Computed values

MS2 run on CdSb (space group Pbca) finished: isotropic shear modulus = 19.9 GPa, isotropic Young's modulus = 52.4 GPa, isotropic Poisson's ratio = 0.317, elastic constant C11 = 72.4 GPa, elastic constant C12 = 36.3 GPa, elastic constant C13 = 29.8 GPa
HSE06 run on Sm4GaSbS9 (space group Aea2) (remark: 4f levels left out) finished: calculated least direct gap = 3.13 eV; vs measured: band gap 2.23 eV (orthorhombic)